Simulation summary

Crystal; Space group; Method; Result; observed
Ba2NI; R-3m; r2SCAN+rVV10; "ρ_calc 5.51 g/cm3; decomposition energy ΔEd (compound minus competing phases) -26 meV/atom; atomization energy per atom 3.99 eV/atom"; -
defect chalcopyrite HgGa2S4; I-4; DFT (r2SCAN); "ρ_calc 4.85 g/cm3; decomposition energy ΔEd (compound minus competing phases) -30 meV/atom"; density 5 g/cm³ (defect chalcopyrite)
Pb2(HF2)(PF6)F2; P-1; r2SCAN+rVV10; "ρ_calc 5.91 g/cm3; decomposition energy ΔEd (compound minus competing phases) -10 meV/atom; atomization energy per atom 4.13 eV/atom"; -
BaWN3; P1; DFT (PBEsol); ρ_calc 7.93 g/cm3; -
Cu2P2SeS; Cc; DFT (r2SCAN); "ρ_calc 4.57 g/cm3; decomposition energy ΔEd (compound minus competing phases) 20 meV/atom; atomization energy per atom 3.57 eV/atom"; -
NiAs-type AlP; P63/mmc; DFT (r2SCAN); "ρ_calc 3.01 g/cm3; decomposition energy ΔEd (compound minus competing phases) 309 meV/atom; atomization energy per atom 3.93 eV/atom; D(EF) 0.10 per eV per atom"; "AlP (F-43m): cohesive energy 193 kcal/mol (four-coordinate structure); AlP (cubic, F-43m): density 2.4 g/cm³ (300 K)"
BaSrTaSbO6; R3; r2SCAN+rVV10; "ρ_calc 6.46 g/cm3; decomposition energy ΔEd (compound minus competing phases) 129 meV/atom; atomization energy per atom 6.03 eV/atom"; -
Cs2PtSb2; Cmcm; r2SCAN+rVV10; "ρ_calc 6.10 g/cm3; decomposition energy ΔEd (compound minus competing phases) -27 meV/atom; atomization energy per atom 3.26 eV/atom"; -